Within TM, InGaS2Se [Cm] (remark: doubtful: it includes the strain energy of another functional's geometry) is found to have a formation energy per atom of -0.61 eV per atom. Within r²SCAN, Y3GeTe2 [No. 164] is found to have a formation energy per atom of -1.49 eV per atom. Within LDA, Hf2ZrNbN3 [R3m] (remark: doubtful: it includes the strain energy of another functional's geometry) is found to have a formation energy per atom of -1.83 eV per atom. Within GGA-PBEsol, ordered Hg0.5Zn0.5Se [No. 122] is found to have a formation energy per atom of -0.43 eV per atom. Within TPSS, InAl5Sb2As4 [Pm] (remark: doubtful: it includes the strain energy of another functional's geometry) is found to have a formation energy per atom of -0.29 eV per atom. Within OFR2, La2YScO6 [No. 14] (remark: doubtful: it includes the strain energy of another functional's geometry) is found to have a formation energy per atom of -3.64 eV per atom. Within LAK, Al2NP [No. 160] (remark: doubtful: it includes the strain energy of another functional's geometry) is found to have a formation energy per atom of -0.78 eV per atom. Within SevenNet-l3i5+D3(BJ) (machine-learned potential), InGaAl2O6 [C2/c] is found to have a formation energy per atom of -2.34 eV per atom. Within HSE06, NbMoS2Se2 [No. 44] (remark: doubtful: it includes the strain energy of another functional's geometry) is found to have a formation energy per atom of -0.94 eV per atom. Within GGA-PBEsol, CaGe4O9 [No. 5] is found to have a formation energy per atom of -2.00 eV per atom. Co2GaSn3 [Fmm2] was studied in r²SCAN, where its formation energy per atom equals 0.07 eV per atom. Within r²SCAN, Hf5SnSb2 [I4/mcm] is found to have a formation energy per atom of -0.51 eV per atom. LaAu2GaSn [No. 129] was studied in r2SCAN+SOC, where its formation energy per atom equals -0.75 eV per atom. Within GGA-PBEsol, MgLa2N2 [No. 139] is found to have a formation energy per atom of -1.08 eV per atom. Within GGA-PBEsol, Sr5V4O15 [No. 164] (remark: doubtful: two programs disagree under PBEsol) is found to have a formation energy per atom of -2.84 eV per atom. HgZn2SSe2 [No. 8] was studied in r2SCAN+D4+SOC (remark: doubtful: it includes the strain energy of another functional's geometry), where its formation energy per atom equals -0.68 eV per atom.